crystal, theory, work of separation [J/m²], shortest distance across [Å], interface dipole [eV]
orthorhombic Rb2PtS2(011)/cubic AlAs(110), r2SCAN+rVV10, 0.261, 3.38, -1.34
TiO2(100) (P42/mnm)/hexagonal BeO(11-20), r2SCAN+rVV10, 1.04, 1.58, 0.158